Q: What does LDA give for ZrO2, tetragonal, S.G. P42/nmc, N on 3.12% of anion sites, compensating O vacancies on 1.56% of O sites (clamped to the polar phase's (111) plane at +2% biaxial strain, in its own lowest orientation, Zr32O61N2 cell) (remark: the same calculation in r2SCAN+rVV10 missed its lab check; the tetragonal cell is distorted, and is tetragonal only on average; functionals disagree widely)?
A: The tr(ε^S)/3 (static, relative) is 36.1, the static κ normal to the film at fixed strain, fourfold axis about 55° off the film normal is 27.7, the lowest eigenvalue of the clamped static dielectric tensor is 21.7, the intermediate principal static dielectric constant at constant strain is 34.4 and the ε_max^S (static, largest principal value) is 52.3.

Q: What does rev-vdW-DF2//r²SCAN+rVV10 give for the reaction SiF4(g) → SiF3* + F* (dissociative adsorption) at two neighbouring rebonded atoms at a step's foot (bare Si and bare Si) on otherwise H-covered Si(001)-2×1 with rebonded SB steps (4.73 nm² cell) (remark: r2SCAN+rVV10 missed its lab check on barriers)?
A: The activation energy from the adsorbed state is 0.04 eV, the E_TS − E(separated reactants) is -0.05 eV, the ΔE‡_rev is 2.11 eV and the maximum uphill energy along the reaction pathway, from any state to any later one is 0.04 eV.

Task: estimate the r²SCAN+rVV10 result for a free-standing (111) slab of polar orthorhombic (Pca21) Hf0.5Zr0.5O2 with 5 cation layers (polar axis c, Hf and Zr in alternate planes, at +3% biaxial strain, with 1 × (OH⁻ added on the positive face and H⁺ added on the negative face) per 48 Å² cell) (remark: not checked against measurements; includes the effect of the field from its faces' net charge).
Answer: excess stress per surface in the direction of the 7.36 Å cell edge (positive values tensile) 3.67 N/m, surface excess stress per side of the slab, at right angles to the 7.36 Å cell axis (negative if compressive) 2.36 N/m and magnitude of the excess shear stress per face along the 7.36 Å cell edge 0.48 N/m

Q: What does harmonic transition-state theory on RPBE//rev-vdW-DF2 give for the surface reaction CH3NCCH2* → CH2CNCH2* + H* on the Si-terminated IrSi(011) surface (axes b < a < c)?
A: The base-10 logarithm of the forward reaction rate constant in s⁻¹ at 200 °C is -3.7, the base-10 logarithm of the forward reaction rate constant in s⁻¹ at 300 °C is -0.9, the base-10 logarithm of the forward reaction rate constant in s⁻¹ at 400 °C is 1.2, the log₁₀(k_−1/s⁻¹), reverse step, per site with θ = 1 for each reacting adsorbate, T = 300 °C is 5.7 and the reactive sticking coefficient at 300 °C (log10) is -6.4.

Q: What does PBE0-D3(BJ)/SMD//B3LYP-D4 give for the aqueous oxidation of the Ge-Ge bond of GeH2(GeH3)-GeH3 (a cluster model of germanium) by H2O2 with HCl (3 further explicit waters, etchant at 1 mol/L, its parts already together, one-step oxidation) (remark: this method missed its lab check; ωB97M-V's barriers for Ge and SiGe are far above those from measured etch rates)?
A: The Δ‡G at 25 °C (greatest increase from the reactants or any preceding local minimum) is 137.6 kJ mol⁻¹ and the decadic logarithm of the Eyring–Polanyi rate per bond in s⁻¹ at 25 °C with the pre-formed etchant complex at 1 mol dm⁻³ is -11.3.

Task: estimate the rev-vdW-DF2 result for the reaction MoBr* → Mo* + Br* on Mo/N-terminated β-Mo2N(001) (remark: this method missed its lab check).
Answer: intrinsic activation energy of the surface step, from the adsorbed reactant 0.36 eV

Q: What does ωB97X-D3(BJ) give for the transition state of the gas-phase ligand exchange Si(OCH3)4 + AlH3 → SiH(OCH3)3 + AlH2(CH3O) (singlet path)?
A: The abs(ν_imag) is 118 cm-1, the Si···Al separation in the additional bonding contact between the reactants is 2.86 Å, the Mayer bond order of the additional Si–Al bond between the two reactants is 0.16 and the sum of Hirshfeld charges on the atoms of the first reactant is -0.03 e.

Task: estimate the ωB97X-D3(BJ) result for the reactant complex of the gas-phase reaction HfCp2Cl2 + SiH3OH → Hf(OSiH3)CpCl2 + CpH (singlet; second reactant: a molecular model of a lone silanol, in its smallest model; surface modeled: silica).
Answer: d(H–C) for the bond formed by the reaction 3.10 Å and MBO(H–C) for the bond formed during the reaction 0.00

Task: estimate the HSE06 on r²SCAN geometries result for interstitial Na at the I1 stacking fault on (0001) in ZnO [P63mc] (charge +1) (remark: not checked against measurements).
Answer: minimum segregation energy over sites in the planar fault, for the side of the polar fault on which the defect has the lower energy, negative if bound to the fault 0.683 eV and minimum segregation energy over sites near the planar fault, for the side of the polar fault on which the defect has the lower energy, negative if bound to the fault -0.003 eV

Q: What does harmonic transition-state theory on optB88-vdW//rev-vdW-DF2 give for the reaction cyclo[CH(CH2CH3)CH2CH2CH2CH2CH2]* → cyclo[C(CH2CH3)CH2CH2CH2CH2CH2]* + H* on Mo(111) (remark: the same calculation in rev-vdW-DF2 missed its lab check on barriers)?
A: The base-10 logarithm of the forward reaction rate constant in s⁻¹ at 200 °C is 7.0, the base-10 logarithm of the forward reaction rate constant in s⁻¹ at 300 °C is 7.9, the base-10 logarithm of the forward reaction rate constant in s⁻¹ at 400 °C is 8.6, the log₁₀(k_−1/s⁻¹), reverse step, per site with θ = 1 for each reacting adsorbate, T = 300 °C is 7.5 and the reactive sticking coefficient at 300 °C (log10) is -1.2.

Q: What does LAK on r²SCAN geometries give for an O atom (bonded to 2 In and 1 Zn; 3.36 Å from the defect) at interstitial H (charge +1; as a hydroxyl; nearest metals Ga at 2.4 Å, Zn at 2.5 Å, Ga at 3.1 Å, In at 3.2 Å and Zn at 3.7 Å) in amorphous oxide with a metal composition of In:Ga:Zn = 3:2:1 (remark: such values missed their lab check; a learned potential made the glass)?
A: The C_Q (e²qQ/h) of ¹⁷O is 2.34 MHz.

Task: estimate the rev-vdW-DF2 result for Pt in place of one Si atom 0.5 Å below the Si/Ti-terminated C54-TiSi2(131) surface (axes a < b < c).
Answer: Pt z-coordinate relative to the top atoms of the clean slab (positive towards vacuum) -0.09 Å, Pt offset from the lattice site 0.47 Å, nearest Pt–Si separation 2.41 Å, nearest Pt–Ti separation 2.62 Å, Pt Bader charge -1.15 e and maximum displacement of the host atoms 0.20 Å

Q: What does r2SCAN give for a tantalum dopant on a gallium site in zincblende GaP?
A: The minimum Ta–P interatomic distance in charge state +2 is 2.40 Å, the Ta dopant offset from the lattice site at q = +2 is 0.08 Å, the minimum Ta–P interatomic distance in charge state +1 is 2.42 Å, the Ta dopant offset from the lattice site at q = +1 is 0.07 Å, the minimum Ta–P interatomic distance in charge state 0 is 2.42 Å and the Ta dopant offset from the lattice site at q = 0 is 0.03 Å.

Task: estimate the r2SCAN result for an aluminum antisite on the scandium site in Al3Sc [No. 221].
Answer: ΔV_rel, 108-site supercell -0.7 Å³ and Bader net charge of the aluminum atom in the antisite defect 0.21 e

Task: estimate the ωB97M-V/SMD//B3LYP-D4 result for the first transition state in the aqueous cleavage of the Si-Si bond of SiH2(OH)-SiH(SiH3)2 (a cluster model of silicon) by HF2⁻ (3 further explicit waters, etchant at 1 mol/L, associative path; at this point: Si-F forms).
Answer: Si-Si WBO (bond to leaving group) 0.95, IAO charge on the central Si atom 0.90 e, IAO charge on the leaving Si -0.01 e and Si-F Wiberg bond order (forming bond) 0.12

Task: estimate the HSE06 on r²SCAN geometries result for an O atom (bonded to 3 Ga at 1.89 to 1.96 Å) in amorphous Ga-Zn oxide (Ga:Zn = 2:1) (defect-free, quenched sample 2) (remark: such values missed their lab check; a learned potential made the glass).
Answer: C_Q (e²qQ/h) of ¹⁷O 4.48 MHz

Q: What does PBEsol give for In-substituted wurtzite AlN (25% of all cation sites) with substitution limited to every second c-plane cation layer (stress-free, Al36In12N48 cell, lowest unconstrained path found for polarization reversal in 48 formula units) (remark: not checked against measurements)?
A: The polarisation switching barrier is 99.8 meV per formula unit.

Task: estimate the ωB97M-V//ωB97X-D3(BJ) result for gaseous Mo(O2CH)3⁺ (cation of: tris(formato)molybdenum).
Answer: ground-state spin multiplicity (2S + 1) 3

Q: What does transition-state theory on optB88-vdW//r²SCAN+rVV10 give for the reaction O-H* + SiMe2(C2H4CF3)(NMe2) → O-SiMe2(C2H4CF3)* + HNMe2 (SiMe2(C2H4CF3)(NMe2) = (dimethylamino)dimethyl(3,3,3-trifluoropropyl)silane) on a-SiO2 (4.1 OH/nm²) (1.45 nm² cell, gas at 10 Pa) (remark: not checked against measurements; one patch of a glass that a learned potential made; the slab has a lower form)?
A: The −k_B d ln k_des/d(1/T) of the gaseous product at 250 °C is 0.47 eV and the log10(k_des/s⁻¹) of the gaseous product at 250 °C is 11.3.

Task: estimate the r²SCAN+rVV10 on rescaled r²SCAN geometries result for the V_Ru–N complex in RuAl [No. 221] (remark: not checked against measurements).
Answer: log₁₀ c_v for 50% N trapping at 100 °C (c_v in vacancies per host atom) -5.3, log₁₀ c_v for 50% N trapping at 400 °C (c_v in vacancies per host atom) -3.4 and log₁₀ c_v for 50% N trapping at 800 °C (c_v in vacancies per host atom) -2.4

Task: estimate the CCSD(T)//ωB97X-D3(BJ) result for the gas-phase EI fragmentation GeF3Br + e⁻ → [GeF2Br]⁺ + F + 2e⁻ (remark: not checked against measurements).
Answer: thermodynamic threshold energy at 0 K 14.42 eV

Task: estimate the rev-vdW-DF2//r²SCAN+rVV10 result for the reaction N-H* + HfCl4 → N-HfCl3* + HCl at a full inhibitor layer of 2,2,6,6-tetramethyl-3,5-heptanedione (enol) (bound by Hthd + NH2* → C11H19O2* + NH3; 1.7 per nm²) on amorphous Si3N4 with 4.3 NH2 and 4.3 NH per nm² (1.16 nm² cell) (remark: not checked against measurements; a higher saddle may lie on the way; its edge-sharing tetrahedra may be unusually reactive; one patch of a glass that a learned potential made; the slab has a lower form).
Answer: energy of the transition state with respect to the separated reactants 2.44 eV, activation barrier from the adsorbed state 2.80 eV and ΔE_TS, inhibited minus uninhibited surface, each at its best site 3.51 eV

Q: What does r²SCAN+rVV10//rev-vdW-DF2 give for SiCl2I on Si-terminated hexagonal MoSi2(10-11) (remark: the same calculation in rev-vdW-DF2 missed its lab check; the surface itself rearranges; some starts fell apart, so it may be short-lived)?
A: The ΔE_form (ref. HCl(g), SiH4(g), HI(g), H2(g)) is -3.50 eV.

Q: What does PBE0-D3(BJ) give for gaseous SnMe(NH2)3?
A: The Sn-C internuclear separation (center-ligand) is 2.133 Å, the min. d(Sn-N) (central atom–ligand) is 2.021 Å, the r_max(Sn–N), central atom to ligand is 2.032 Å, the intrinsic atomic orbital charge on the central Sn is 1.47 e and the net Bader charge on the Sn center is 2.02 e.

Task: estimate the rev-vdW-DF2 result for Br adatom on a freestanding h-BN monolayer (remark: such values missed their lab check).
Answer: (-1/0) defect level above the top of the valence band 1.85 eV and (0/-1) charge transition level relative to the vacuum level -4.12 eV

Q: What does r²SCAN+rVV10//rev-vdW-DF2 give for the elementary step HCOOH* → HCOO* + H* on CO-covered Ru(0001) with 9.8 preadsorbed CO per nm² (1.02 nm² cell) (remark: the same calculation in rev-vdW-DF2 missed its lab check on clean surfaces' barriers; any barrier to entering the layer is left out)?
A: The transition-state level on the energy profile, with the gas-phase reactant as zero is -0.59 eV.

Task: estimate the harmonic transition-state theory on optB88-vdW//rev-vdW-DF2 result for the reaction NiCp2* → Ni(cyclo[CCHCHCHCH])(Cp)* + H* on Ni(111) (remark: the same calculation in rev-vdW-DF2 missed its lab check on barriers).
Answer: base-10 logarithm of the forward reaction rate constant in s⁻¹ at 200 °C 4.6, base-10 logarithm of the forward reaction rate constant in s⁻¹ at 300 °C 6.1, base-10 logarithm of the forward reaction rate constant in s⁻¹ at 400 °C 7.1, log₁₀(k_−1/s⁻¹), reverse step, per site with θ = 1 for each reacting adsorbate, T = 300 °C -9.4 and reactive sticking coefficient at 300 °C (log10) 0.0

Q: What does HSE06 give for an yttrium dopant on a lanthanum site in hexagonal La2O3 [No. 164] (in its lowest form at each charge) (remark: the supercell may bias an open shell's anisotropy; not checked against measurements)?
A: The lowest diagonal component of the elastic dipole tensor in its principal axes, for charge state +1 and a Fermi level at the valence band edge (positive if it swells the crystal) is -6.0 eV, the second-largest principal value of the elastic dipole tensor P_ij at q = +1 with the Fermi level at the valence band edge (positive sign for expansion) is -0.6 eV and the maximum eigenvalue of the elastic dipole tensor P_ij for q = +1 and E_F = E_VBM (positive = expansive) is 0.2 eV.

Q: What does PBEsol give for a monolayer of NbOCl2 isostructural with NbOI2 (at +2% strain along the metal-oxygen chain axis with the other axis held, in a form with the cell's two metals shifted opposite ways, on the polar form's lattice) (remark: not checked against measurements)?
A: The relative energy vs. the polar state is 17.22 meV per 8-atom cell.

Q: What does rev-vdW-DF2 give for W-doped Pt(111) (one substitutional dopant, site 4.6 Å below the surface) (remark: run without spin, though it may be magnetic)?
A: The W z-coordinate relative to the top atoms of the clean slab (positive towards vacuum) is -4.56 Å, the W offset from the lattice site is 0.02 Å, the nearest W–Pt separation is 2.72 Å, the W Bader charge is 1.37 e and the maximum displacement of the host atoms is 0.06 Å.

Q: What does rev-vdW-DF2 give for HfI4 adsorbed on bare Cu(111) (coverage 1.14 per nm², intact)?
A: The shortest bond from adsorbate Hf to surface Cu is 2.43 Å.

Q: What does r²SCAN ΔSCF on r²SCAN+rVV10 geometries give for a C atom (bonded to 3 F and C) of intact adsorbed CF3COOH on (-111)-oriented monoclinic HfO2 after surface hydroxylation (2.3 × 10¹⁴ terminal and 2.3 × 10¹⁴ bridging OH groups/cm²) (coverage 0.76 per nm²) (remark: its lab check passed, but had no case like this; at best metastable, as a reacted form is lower; a bond of the surface opens)?
A: The C 1s core-electron binding energy (CEBE) from the adsorbate-free substrate's vacuum level on a scale anchored to one measured line is 296.84 eV.